Calculated properties

NbRu2Al(110) surface in Fm-3m, cubic, 4.4 Å film / PW91 / mean density of states in a window of roughly ±0.2 eV centred on EF 0.828 states/eV per atom
CaPd2As2, thin film exposing the (100) face, about 9 Å thick (on the ordered crystal's own axes), with P for the outermost As / LDA (remark: doubtful) / mean density of states in a window of roughly ±0.2 eV centred on EF 0.479 states/eV per atom
Fe2CoPt in Immm, orthorhombic / r2SCAN / mean density of states in a window of roughly ±0.2 eV centred on EF 0.623 states/eV per atom / average vF 3.919 10⁵ m/s / spin polarisation of the electronic states near the Fermi level -61.72 % / largest atomic spin magnetic moment 3.066 Bohr magnetons
Hf2ZrMoPb2(001) surface in Immm, orthorhombic, 22.7 Å film / r²SCAN+SOC / mean density of states in a window of roughly ±0.2 eV centred on EF 0.447 states/eV per atom
HfTiGe2Si2(110) surface in F222, orthorhombic, 8.7 Å film / PBEsol / mean density of states in a window of roughly ±0.2 eV centred on EF 0.527 states/eV per atom
MoN(110) surface in I4/mmm, tetragonal, 8.0 Å film / PBEsol / mean density of states in a window of roughly ±0.2 eV centred on EF 0.512 states/eV per atom
ordered In0.5Ga0.5Bi(001) surface in P-4m2, tetragonal, 19.0 Å film / PBEsol (remark: doubtful: the k-mesh, or the interpolation on it, may be too coarse) / mean density of states in a window of roughly ±0.2 eV centred on EF 0.277 states/eV per atom
CoFe in Pm-3m, cubic / LDA / mean density of states in a window of roughly ±0.2 eV centred on EF 0.893 states/eV per atom / spin polarisation of the electronic states near the Fermi level -69.62 % / largest atomic spin magnetic moment 2.526 Bohr magnetons; vs experiment: ordered moment = 3.05 μB (ordered CsCl type, for Fe, approximate)
orthorhombic MnP(001) surface, 5.8 Å film / MS2 / mean density of states in a window of roughly ±0.2 eV centred on EF 0.603 states/eV per atom / spin polarisation of the electronic states near the Fermi level -29.86 % / largest atomic spin magnetic moment 2.396 Bohr magnetons
WGeSi in C2/m / PBEsol / mean density of states in a window of roughly ±0.2 eV centred on EF 0.178 states/eV per atom
rock-salt ScN in Fm-3m, (110) surface, 11.1 Å film / AM05 / mean density of states in a window of roughly ±0.2 eV centred on EF 0.071 states/eV per atom
Ru(10-10) surface, 7.0 Å film / PW91 / mean density of states in a window of roughly ±0.2 eV centred on EF 1.384 states/eV per atom
MnCo2Ni(110) surface in Pmm2, orthorhombic, 4.1 Å film / PBE / mean density of states in a window of roughly ±0.2 eV centred on EF 1.234 states/eV per atom / spin polarisation of the electronic states near the Fermi level -62.53 % / largest atomic spin magnetic moment 3.496 Bohr magnetons
Ru3Pt in Imm2, (100) surface, 6.8 Å film / PBEsol / mean density of states in a window of roughly ±0.2 eV centred on EF 1.312 states/eV per atom
RuTi, thin film exposing the (110) face, about 9 Å thick, with Nb for the outermost Ti / PBEsol / mean density of states in a window of roughly ±0.2 eV centred on EF 0.618 states/eV per atom
IrPtAl2 in P4/mmm / PBE / mean density of states in a window of roughly ±0.2 eV centred on EF 0.239 states/eV per atom / average vF 8.651 10⁵ m/s